BeZn2STeSe [C2] / PBEsol / bulk modulus: 67 GPa
PbSr4Te3Se2 [Cm] / MACE-MPA-0 (machine-learned potential) / bulk modulus: 37 GPa
Hg3S2Se [C2/c] / PET-OMat-S (machine-learned potential) / bulk modulus: 9 GPa
AuRbS2 [P4/mbm] / BEEF-vdW / bulk modulus: 23 GPa
Cu2GeSe2Te [Imm2] / PET-MAD-S 1.6 (machine-learned potential) / bulk modulus: 60 GPa
Ga2Y2Se [R-3m] / PET-OMat-S (machine-learned potential) / bulk modulus: 67 GPa
SnAg2BaTe4 [I222] / SevenNet-0 (machine-learned potential) / bulk modulus: 24 GPa
BeCsAs [P63/mmc] / vdW-DF3-opt1 / bulk modulus: 40 GPa
Ga2Ti3Zr3P [P-62m] / PBEsol / bulk modulus: 137 GPa
CdCa2AsSb [Cmc21] / SevenNet-0 (machine-learned potential) / bulk modulus: 35 GPa
BiSbIn2O6 [R3] / BEEF-vdW / bulk modulus: 48 GPa
GaMnTi [I4mm] / PET-OMat-S (machine-learned potential) / bulk modulus: 151 GPa
Zn2Au2LaBa [P-3m1] / PET-OMAD-S (machine-learned potential) / bulk modulus: 53 GPa
Au2CuSbSe4 [I-4] / PBEsol / bulk modulus: 68 GPa
InMg3Ba2 [R-3m] / SevenNet-0 (machine-learned potential) / bulk modulus: 24 GPa
NiPtRu2 [Pmmm] / SG4 / bulk modulus: 302 GPa